Compound & Space group & System & Functional & Remark & Zr-91 spin-dipolar hyperfine constant A$_{dip}$ (A∥ = A$_{iso}$ + 2A_dip) [MHz] \\
\hline
monoclinic ZrO2 & P21/c & La on Zr's site next to a vacancy of O, charge +2, spin 1/2, on the O site with 3 Zr at a mean 2.09 Å, about C1 symmetry, nucleus: Zr with 7 O at 2.04 to 2.25 Å, 2.21 Å from the atom with the most spin & DD-PBE0 on HSE06 geometries & the isotropic part lacks core polarization & 0.52 \\